Simulation summary

## ZnF2 (110), reaction Zn(NMe3)* + 2 F* → Zn vacancy + ZnF2(NMe3)(g) at a top Zn atom (originally bonded to 5 F), 1.65 nm^2 surface supercell
HSE06-D3(BJ)//r2SCAN+rVV10 results
remark: not checked against measurements
desorption energy of the etch product: 4.08 eV

## polar o-HfO2 with 6.25% of the cations replaced by Ba and 3.12% of the O sites left vacant as compensation, (111) layer under equibiaxial strain of -2%, one Hf30Ba2O62 special quasi-random cell, domain-wall-free switching through Pbcm with oxygen displaced across the cation layers
r2SCAN results
remark: the same calculation in r2SCAN+rVV10 missed its lab check; real films switch at far lower fields
intrinsic coercive field from the path's steepest slope (forward): 16.8 MV/cm
intrinsic coercive field from the path's steepest slope (backward): 20.0 MV/cm

## β-trisilicon tetranitride, Ge_Si–P_Si center, charge 0, spin 1/2, about C1 symmetry, nucleus: Ge with 4 N at 1.86 to 2.02 Å, part of the defect and with the most spin
DD-PBE0 on HSE06 geometries results
remark: this charge is never the stable one; the isotropic part lacks core polarization
isotropic ⁷³Ge hyperfine coupling a: -679 MHz
axial ⁷³Ge hyperfine coupling b (A∥ = a + 2b): -11.9 MHz

## cubic iridium (Ir) in Fm-3m, cubic, randomly placed Hf atoms on Ir sites, N_defects/N_sites = 2.9/100
PBEsol results
typical distance from Hf to the nearest Hf: 4.52 Å
typical distance from Hf to the nearest Ir: 2.71 Å
typical distance from Ir to the nearest Ir: 2.69 Å

## shorted metal-ferroelectric-metal structure of Pca2_1 HfO2(111) with Ru(0001) as top and bottom electrodes, 6 cation planes thick, hcp Ru strained to fit the film, abrupt single-domain model, polarization counted from cubic fluorite, polarized from bottom to top, with one O vacancy just under cation plane 3 from the bottom (by its place in the cubic fluorite), on a site that is threefold in the bulk, one per 45 Å², neutral cell
PBEsol on r2SCAN+rVV10 geometries results
remark: not checked against measurements
vacancy formation energy (relative to O2 at 0 K, uncorrected): 6.27 eV

## Cu in Fm-3m, adsorbed atomic Br on the (100) surface, unreconstructed, with the step along [011], on the vicinal (9 -1 1) surface with terraces 11.4 Å wide, one Br per 7.6 Å of step
PBEsol results
remark: the same calculation in r2SCAN+rVV10 missed its lab check; the binding is too near zero to tell its sign
binding energy to the step (from its best terrace site to its best step site, positive if it gathers at steps): 0.05 eV
change in the step energy per length (on moving the Br from the terrace to the step): -6 meV/Å
log10 of the ratio of its best step site's occupancy to its best terrace site's (dilute Boltzmann estimate at 25 °C): 0.8
log10 of the ratio of its best step site's occupancy to its best terrace site's (dilute Boltzmann estimate at 200 °C): 0.5
log10 of the ratio of its best step site's occupancy to its best terrace site's (dilute Boltzmann estimate at 400 °C): 0.4

## cassiterite (stannic oxide), point defect Ni_Sn, spin magnetic moments of 3 and 2 μB in charge states -1 and -2, respectively
HISS results
remark: the spin is unsure; such barriers missed their lab check, and real ones can be far lower
classical capture barrier from the configuration-coordinate curves (electron capture at charge -1): 0.32 eV
Marcus capture barrier (electron capture at charge -1): 0.31 eV
classical capture barrier from the configuration-coordinate curves (hole capture at charge -2): 0.63 eV
Marcus capture barrier (hole capture at charge -2): 0.60 eV

## w-aluminium nitride, vanadium at the Al position, charge -1, spin 3/2, about C1 symmetry, nucleus: Al with 4 N at 1.84 to 1.90 Å, 3.13 Å from the atom with the most spin
DD-PBE0 on HSE06 geometries results
remark: the isotropic part lacks core polarization
isotropic ²⁷Al hyperfine coupling a: 6.95 MHz
axial ²⁷Al hyperfine coupling b (A∥ = a + 2b): 0.68 MHz